First-principles data

Q: What does HSE03 give for Rb₂TeCl₃Br₃ (No. 160) (on the lattice of K2TeCl3Br3)?
A: The computed direct band gap is 2.993 eV.

Experimentally, unstrained BaTiO3 (Pm-3m) has a band gap of 3.41 eV (thermal gap from high-temperature equilibrium conductivity (above 600 C), conductivity minimum vs PO2).
Task: estimate the GW (G0W0@PBE) result for cubic perovskite BTO (-3% biaxial strain in the (001) plane).
Answer: computed direct band gap 3.216 eV